Simulation summary

- the reaction cyclo[CH(CH(CH3)2)CH2CH2CH(CH3)CH2CH2]* → cyclo[C(CH(CH3)2)CH2CH2CH(CH3)CH2CH2]* + H* on Ru(10-15): rev-vdW-DF2 C-H separation at the saddle point for the dissociating bond 1.49 Å, magnitude of the TS imaginary frequency with the slab atoms held fixed 861 cm^-1, transition-state net Bader charge of the adsorbate 0.00 e, ΔE_ZPE‡ for the forward reaction -0.18 eV
- low-density amorphous InGaZnO4 (5.24 g/cm³), In atom (neighbours O at 2.06, 2.10, 2.14, 2.24, 2.51 and 2.54 Å; nearest metal Zn at 3.13 Å; 4.77 Å from the defect) at an O vacancy (charge +1; the missing O was bonded to 2 Ga and 1 Zn; nearest metals Zn at 1.8 Å, Ga at 1.8 Å, Ga at 2.8 Å, Ga at 3.7 Å and In at 3.9 Å): DFT-r2SCAN (remark: a learned potential made the glass; this form is never the stable one in HSE06) site-projected s spin magnetisation (PAW sphere) 0.003 electrons, on-site p spin magnetisation within the PAW radius 0.001 electrons, d-orbital spin population in the atom's PAW sphere 0.001 electrons
- amorphous hydrogenated silicon carbide (a-SiC:H) containing 42 at.% hydrogen (Si40C44H60 model), reaction Si-CH3 + NH3 → Si-NH2 + CH4 of one molecule with one Si-CH3 bond, at a representative 1.89 Å Si–C bond, with the attacked Si coordinated by 4 C, and the leaving C by 3 H and 1 Si at 111°, 111° and 112° to that bond: transition-state theory on r2SCAN+rVV10 (remark: not checked against measurements; the glass is a bond-switching model; may be several orders of magnitude too high; no tunnelling or back reaction) log₁₀ k (k in s⁻¹, from the reactant complex, 25 °C) -26.5, common logarithm of the rate per bond in s⁻¹ at sorption equilibrium with 1 bar of gas at 25 °C -43.6
- Rh(111) with adsorbed H2O2 and no other surface species or termination layer, molecular adsorption, coverage 1.01 nm⁻²: r2SCAN+rVV10 (remark: this method missed its lab check; at best metastable, as a reacted form is lower in r2SCAN+rVV10) adsorption energy E_ads (negative = exothermic) -0.79 eV
- Cu2O (red copper oxide) (Pn-3m), As dopant on a Cu site: r2SCAN with HSE06 band edges (remark: a charge may not be stable) ZPL position for hole capture by a center of charge -1 1.04 eV, reorganization energy for hole capture by the q = -1 defect 0.06 eV, PL band width W(300 K) for hole capture by the -1 state 0.13 eV
- NiSi (Pnma), free-standing 1.5 nm diameter [100] nanowire, 76 atoms per repeat, as Ni38Si38: DFT-r2SCAN Fermi-level DOS per atom 0.214 states/(eV atom)
- amorphous WO3 with an OH density of 4.1 nm⁻², as a model of native W oxide, reaction O-H* + Hf(NMe2)4 → O-Hf(NMe2)3* + HNMe2 (Hf(NMe2)4 = tetrakis(dimethylamido)hafnium) at a full inhibitor layer of trimethoxy(propyl)silane (bound by Si(nPr)(OMe)3 + H* → SiC5H13O2* + CH4O; 2.0 per nm²), 1.46 nm² supercell: rev-vdW-DF2//r2SCAN+rVV10 (remark: not checked against measurements; from a constrained structure, not a true saddle; one patch of a glass that a learned potential made) energy of the transition state with respect to the separated reactants 0.82 eV, inhibitor-induced shift in transition-state energy (inhibited minus uninhibited surface, each at its best site) 1.92 eV
- gas-phase reaction ZnI2 + H2O → ZnI(OH) + HI: r2SCAN-D4//PBE0-D3(BJ) (remark: not checked against measurements) reaction enthalpy at 298 K 107.1 kJ mol⁻¹